Formula  Space group  Functional  Result
GeClF3  P2_1, No. 4  DFT-HSE06  theoretical Eg^dir 6.30 eV; theoretical band-gap energy (incl. SOC) 6.25 eV
Ca2Zn3In  Cm  DFT-r2SCAN  In-site Vzz 7.30 ×10²¹ V/m²; asymmetry parameter of the electric field gradient at In 0.19; absolute value of the nuclear quadrupole coupling constant of indium 136 MHz; In NQR frequency ν_NQR (highest line) 22.6 MHz
FeNi6Au  P4/mmm  DFT-r2SCAN  modulus of rigidity 88.2 GPa; Young's modulus 231 GPa; Poisson's ratio 0.31; crystal density 10.9 g/cm³; bulk modulus 203 GPa; universal elastic anisotropy index 0.77
LiAcOS  P4/nmm  DFT-r2SCAN  electron occupation of the 3p subshell per sulfur atom 5.0; occupied S 3p band center relative to the valence band maximum -1.13 eV
V3Sn  Pm-3n, No. 223  DFT-r2SCAN  V-site μ_spin magnitude (incl. SOC) 1.51 μ_B
Ag2MoO4  Fd-3m  GW (G0W0 from r2SCAN)  quasiparticle weight at the valence band maximum 0.74; quasiparticle renormalization factor Z at the CBM 0.81
CaAgIn  P-62m, No. 189  DFT-r2SCAN  volume per atom 24.4 Å³/atom
NaIrCdH6  F-43m, No. 216  DFT-r2SCAN  electron occupation of the 5d subshell per iridium atom 8.2; occupied Ir 5d band center relative to the valence band maximum -1.51 eV; electron occupation of the 4d subshell per cadmium atom 10; occupied Cd 4d band center relative to the valence band maximum -6.97 eV; electron occupation of the 1s subshell per hydrogen atom 1.3; occupied H 1s band center relative to the valence band maximum -2.62 eV